PET-OMat-S (machine-learned potential) run on VCrF6Cl2 [Fm-3m] (remark: without LO-TO splitting) finished: maximum zone-center phonon frequency (no LO-TO splitting) = 484 1/cm
GGA-PBEsol run on Al5P4As [I-4], (001) in-plane biaxial strain of -3%, no out-of-plane cell relaxation (remark: without LO-TO splitting) finished: maximum zone-center phonon frequency (no LO-TO splitting) = 468 1/cm
GGA-PBE run on GeSSe, atomically thin sheet (remark: without LO-TO splitting) finished: maximum zone-center phonon frequency (no LO-TO splitting) = 364 1/cm
GGA-PBEsol run on δ′-NbN (remark: without LO-TO splitting) finished: maximum zone-center phonon frequency (no LO-TO splitting) = 661 1/cm